Calculated properties

alpha-CV2, (001) surface plane, t_film = 12.5 Å by r²SCAN => work function 3.31 eV
Mg4PdAl, (100)-oriented slab, t ≈ 10 Å, outermost Mg atoms replaced with In by HSE => work function 4.00 eV
orthorhombic V3Mo2Ru [No. 65], (010) surface plane, t_film = 12.8 Å by r²SCAN+D3(BJ)-ATM => work function 4.52 eV
monoclinic Ti3V2N4 [No. 12], (110) surface plane, t_film = 11.1 Å by HSE => work function 3.83 eV
Mg2NbPd3 [P4/mmm], (101) surface, 14.1 Å film by optB86b-vdW => work function 4.09 eV
Zr3Te, (110) film, about 10 Å thick, with Se for the outermost Te by DFT-LDA => work function 4.08 eV
cobalt monoselenide, Te at the Se position in a sheet, on 1 of 18 sublattice sites by r²SCAN (remark: doubtful) => work function 4.43 eV
Ti5WCo4 [P4/mmm], (101) surface, 11.8 Å film by HSE => work function 3.99 eV